RuIr2Si6 (ruthenium iridium silicide) (space group P-3m1, trigonal) by DFT (LDA) (remark: doubtful: it includes the strain energy of another functional's geometry) => E_form -0.47 eV atom⁻¹
AgTe3 (space group R3m) by AM05 => E_form 0.13 eV atom⁻¹
Pt2Pd2GeSi3 (space group Pm) by WC (remark: doubtful: it includes the strain energy of another functional's geometry) => E_form -0.62 eV atom⁻¹
GeSiO4 (space group P3, trigonal), 50% unlike-species pairs, P3 ordering by DFT-PBE => E_form -2.19 eV atom⁻¹
intermetallic Ni2AuInBi (space group P3m1, trigonal) by DFT-PBEsol => E_form -0.08 eV atom⁻¹
Ta2Nb3N5 (tantalum niobium nitride) (space group C2/m, monoclinic) by DFT-r2SCAN => E_form -1.11 eV atom⁻¹
weberite-type Gd3NbO7 (space group C2221, orthorhombic) by PBE+U => E_form -3.68 eV atom⁻¹
Ga6P2AsSb3 (space group P3m1, trigonal) by DFT (LDA) (remark: doubtful: it includes the strain energy of another functional's geometry) => E_form -0.21 eV atom⁻¹
AuAlSSe (space group Pmm2, orthorhombic) by r2SCAN+rVV10 (remark: doubtful: it includes the strain energy of another functional's geometry) => E_form -0.37 eV atom⁻¹
RuMoN2 (ruthenium molybdenum nitride) (space group P3m1, trigonal) by DFT-r2SCAN (remark: doubtful: it includes the strain energy of another functional's geometry) => E_form 0.04 eV atom⁻¹
Li2RhInO4 (lithium rhodium indium oxide) (space group P-3m1, trigonal) by SCAN => E_form -1.60 eV atom⁻¹
intermetallic Y2Ag2MgSn (space group P3m1, trigonal) by DFT-r2SCAN (remark: doubtful: it includes the strain energy of another functional's geometry) => E_form -0.40 eV atom⁻¹